DFT results

crystal & case & method & remark & result \\
\hline
Al(acac)Cl adsorbed on Al/Sc-terminated Al3Sc(111) & acac: acetylacetonate & rev-vdW-DF2 & some starts fell apart, so it may be short-lived & d_min(Al_ads-Al_surf) 2.54 Å; d_min(Al–Sc), adsorbate Al to surface Sc 3.10 Å; d_min(Cl–Sc), adsorbate Cl to surface Sc 2.78 Å; length of the longest C-C bond within the adsorbed species 1.50 Å; Al–O bond distance in the adsorbate 1.82 Å; C–O bond distance in the adsorbate 1.31 Å \\
Al(N(CH3)2)I2 adsorbed on Al-terminated θ-CuAl2(001) & - & rev-vdW-DF2 & - & d_min(Al_ads-Al_surf) 2.59 Å; d_min(N–Al), adsorbate N to surface Al 2.02 Å; d_min(I–Al), adsorbate I to surface Al 3.02 Å; Al–N bond distance in the adsorbate 1.97 Å; C–N bond distance in the adsorbate 1.49 Å; longest Al-I bond length in the adsorbate 2.63 Å \\